PBEsol predicts that chalcopyrite silver aluminum ditelluride (+1.6% strain along the [110] axis, no transverse cell relaxation) (remark: doubtful) has a mean electronic relative permittivity of 9.146 and a long-wavelength refractive index (mean over directions) of 3.024. AK13 predicts that Li₃WO₃F₃ in #146 has a mean electronic relative permittivity of 2.589, a long-wavelength refractive index (mean over directions) of 1.609 and a birefringence (extraordinary less ordinary index) of -0.111. PBEsol gives Sr₃Bi₂O₈ in #166 (remark: doubtful) a mean electronic relative permittivity of 4.586 and a long-wavelength refractive index (mean over directions) of 2.142. PBEsol gives ZnCN₂ (zinc carbodiimide) in #166 a mean electronic relative permittivity of 4.975, a mean lattice thermal conductivity at 300 K of 5.057 W/(m K), a lattice thermal conductivity across the c axis at 300 K of 4.082 W/(m K), a lattice thermal conductivity along the c axis at 300 K of 7.006 W/(m K), a mean lattice thermal conductivity at 300 K with a single isotope of each element of 5.091 W/(m K) and a long-wavelength refractive index (mean over directions) of 2.230.